Calculated properties

When Zr4SiC (Imma) is calculated with PET-OMAD-S (machine-learned potential), the V/N is 20 Å3/atom.
When Zn2TeSe (P-4m2) is calculated with GW (G0W0@PBE), the calculated Eg (direct) is 1.615 eV. In experiments on ZnSe0.5Te0.5 (alloy, F-43m), the band gap is 2.12 eV.
We ran DFT (LDA) on YAl2 (Fd-3m) and found that its D(E) averaged from about 0.2 eV below to about 0.2 eV above EF is 0.591 states/eV per atom, its VRH shear modulus G is 67.59 GPa, its E_VRH is 161.3 GPa, its elastic tensor component C11 is 191.2 GPa, its elastic tensor component C12 is 35.86 GPa and its elastic tensor component C44 is 61.58 GPa. Experiment gives it a C11 of 171 GPa.
When CaBe2As2 (P-3m1) is calculated with DFT-PBEsol, the calculated Eg (direct) is 1.337 eV.